DFT results

When FrCdCl<sub>3</sub> in Pm-3m, No. 221 (+0.75% [110]/[001] shear strain) is calculated with r²SCAN, the lowest optical phonon at the zone centre (negative if imaginary) is 49.46 cm⁻¹, the mean electronic relative permittivity is 3.280 and the long-wavelength refractive index (mean over directions) is 1.811.
We ran HSE06 on CoAg<sub>3</sub>Zn<sub>4</sub> in P4/mmm, No. 123 and found that its density of states within about 0.2 eV of the Fermi level is 0.226 states/eV per atom.
We ran HSEsol on NiGaO<sub>3</sub> in P6<sub>3</sub>/mmc, No. 194 (-1% (11-20) biaxial strain) and found that its net magnetic moment is 0.20 μB/atom.
When Pb<sub>2</sub>Cd<sub>2</sub>SeTe<sub>3</sub> in Pm, No. 6 is calculated with PBEsol, the formation energy is -0.34 eV/atom.
We ran LDA on NbSi5C6 in P3m1 and found that its volume is 10.8 Å³/atom.
We ran r²SCAN on Ba<sub>6</sub>Se<sub>3</sub>TeS<sub>2</sub> in C2/m, No. 12 (-1% (001) biaxial strain) and found that its longest distance from Se to its first shell of neighbours is 3.344 Å and its strain normal to the (001) plane is 0.634 %.
When SnPbGeTe<sub>3</sub> in Cc, No. 9 is calculated with GW (G₀W₀@PBEsol), the calculated band gap is 0.47 eV.
We ran PET-OMat-S (machine-learned potential) on Mn2GaGe in I4mm and found that its elastic constant C44 is 79.50 GPa, its Poisson's ratio (Hill average) is 0.231, its longitudinal speed of sound in a polycrystal is 5.527 km/s, its transverse speed of sound in a polycrystal is 3.268 km/s and its elastic Debye temperature is 450.8 K.
We ran r²SCAN on ordered GaP<sub>0.75</sub>Sb<sub>0.25</sub> in Amm2, No. 38 (keeping the In<sub>4</sub>P<sub>3</sub>Sb lattice) and found that its mean distance to the nearest neighbour is 2.566 Å and its mean distance from the Ga site to its 4 nearest neighbours is 2.631 Å.
We ran PET-OMAD-S (machine-learned potential) on marcasite-type RuSb2 in Pnnm (remark: without LO-TO splitting) and found that its highest zone-center phonon frequency is 241 cm-1.
When WMo3S8 in P-6m2 (+3.38% shear strain between [1-100] and [0001]) is calculated with HISS, the calculated band gap is 1.40 eV.
When Hf<sub>2</sub>TiN in Immm, No. 71 is calculated with r²SCAN, the bulk modulus is 166 GPa.
When SrThCl<sub>6</sub> in R-3, No. 148 is calculated with SG4 (remark: without LO-TO splitting), the highest zone-center phonon frequency is 304 cm-1.
When MgCd<sub>3</sub>SeTe<sub>3</sub> in P3m1, No. 156 (ε_[11-20] = -0.75%, uniaxial) is calculated with PBEsol, the lowest optical phonon at the zone centre (negative if imaginary) is 23.61 cm⁻¹.
When AlSc<sub>2</sub>In<sub>2</sub>N<sub>5</sub> in Imm2, No. 44 is calculated with r²SCAN, the calculated smallest direct gap is 1.964 eV.
We ran PBEsol on CaPdCuGa in R3m, No. 160 and found that its density of states within about 0.2 eV of the Fermi level is 0.451 states/eV per atom, its mean Fermi velocity is 7.448 10⁵ m/s, its shear modulus (Hill average) is 28.43 GPa, its Young's modulus (Hill average) is 73.84 GPa, its elastic constant C11 is 150.1 GPa and its elastic constant C12 is 68.91 GPa.